Compound  Space group  System  Functional  Remark  Result  measured
rhombohedral SnGe3  R3m  uniaxial strain ε = +2% along [0001]  PET-MAD-S 1.6 (machine-learned potential)  -  atomic volume 26.4 Å^3/atom  -
tetragonal MnMg6LiO8  P4/mmm  biaxial ε∥ = +1%, (100) plane  PET-OMat-S (machine-learned potential)  -  atomic volume 9.7 Å^3/atom  -
orthorhombic Ge2SSe  Pmn2_1  biaxial ε∥ = -1.5%, (010) plane  DFT (LDA)  -  directionally averaged hole effective mass (harmonic mean) 0.247 m_0  -
orthorhombic SnSi2O6  C222  biaxial ε∥ = +0.8%, (001) plane  rigid-ion Morse (force field)  -  atomic volume 16.9 Å^3/atom  -
monoclinic Bi4PO4I  C2/m  -  SevenNet-0 (machine-learned potential)  -  atomic volume 19.8 Å^3/atom  -
MgCo2O3  P3m1  -  mBJ  -  magnetic moment per atom 1.00 μB per atom  -
orthorhombic CaSrH4  Pmn2_1  -  SevenNet-l3i5 (machine-learned potential)  -  formation enthalpy -0.53 eV/atom  -
trigonal SnMgN2  P3m1  biaxial ε∥ = -1%, (0001) plane  MACE-MPA-0+D3(BJ) (machine-learned potential)  -  E_strain 2.252 meV per atom; half-trace of the in-plane stress tensor (compression negative) -2.589 GPa  -
HfO2  Pca21  +1% biaxial strain in the (001) plane  DFT-PBE  -  theoretical lowest direct bandgap 4.596 eV  unstrained HfO2 (phase not stated): smallest direct gap = 5.9 eV
ZnSnO3  R3c  +1.5% uniaxial strain along [0001], other dimensions held  DFT-PBE  doubtful  directionally averaged hole effective mass (harmonic mean) 2.195 m_0  -
HfMnCo  Imma  -  optB88-vdW  not the ground state; doubtful: it includes the strain energy of another functional's geometry  formation enthalpy -0.34 eV/atom  -
monoclinic Nb3HfN4  C2/c  -  r²SCAN+rVV10  doubtful: it includes the strain energy of another functional's geometry  energy relative to the Imm2 ordering -8.206 meV per atom  -
trigonal Se  -  biaxial ε∥ = +0.8%, (10-10) plane  PET-OMat-S+D3(BJ) (machine-learned potential)  -  E_strain 0.583 meV per atom; half-trace of the in-plane stress tensor (compression negative) 0.419 GPa  -
trigonal MoTiC  P3m1  biaxial ε∥ = -1.2%, (10-10) plane  DFT-PBE  -  c lattice constant 4.762 angstrom; crystal density 6.916 g/cc; mean nearest-neighbor separation 2.106 angstrom; minimum first-shell distance around C 2.102 angstrom; largest C–ligand distance in the first coordination shell 2.129 angstrom; relative change in the (10-10) interplanar spacing 1.097 %  -
CsCl-type MgPd  Pm-3m  -  DFT-PBE  -  theoretical Eg 0.00 eV  -
rhombohedral SnPb  R-3m  relaxed from the CuPt structure type  r²SCAN+rVV10  doubtful  average electron speed at the Fermi level 13.79 10⁵ m/s  -
CrN  I4/mmm  -1.2% biaxial strain in the (001) plane  DFT-PBE  -  average DOS within approximately ±0.4 eV of the Fermi level 0.527 states/eV per atom; maximum local spin moment 2.341 μ_B; E_strain 5.868 meV per atom; half-trace of the in-plane stress tensor (compression negative) -8.425 GPa  unstrained CrN (phase not stated): ordered moment = 2.4 μB (for Cr, 77 K)
rhombohedral NbKO3  -  uniaxial strain ε = -2.4% along [11-20]  DFT (LDA)  -  theoretical lowest direct bandgap 2.697 eV  -
Li3Ag  I4/mmm  -  PW91  -  average DOS within approximately ±0.2 eV of the Fermi level 0.371 states/eV per atom  -
TiBiFe2O6  R3  -  revPBE  -  magnetic moment per atom 0.02 μB per atom  -
Cr2CoGa  Fm-3m  at 4.5 GPa  DFT-PBE  -  average DOS within approximately ±0.2 eV of the Fermi level 1.072 states/eV per atom; average electron speed at the Fermi level 1.876 10⁵ m/s; maximum local spin moment 2.192 μ_B  -
β-PtZr  -  -  r²SCAN+rVV10  -  average DOS within approximately ±0.2 eV of the Fermi level 0.913 states/eV per atom; average electron speed at the Fermi level 5.967 10⁵ m/s  -
Si7C4Ge3  R3m  -  GFN1-xTB (tight binding)  -  average DOS within approximately ±0.4 eV of the Fermi level 0.194 states/eV per atom  -
hexagonal Fe2SeTe  P-6m2  uniaxial strain ε = -1.5% along [1-100]  DFT-PBEsol  -  atomic volume 16.0 Å^3/atom  -